gaseous Ru(C2H4)(CO)4⁻ (doublet, in loosely held pieces, anion of: tetracarbonyl(ethylene)ruthenium) was studied in ωB97X-D3(BJ), where its shortest Ru–C distance equals 1.889 Å.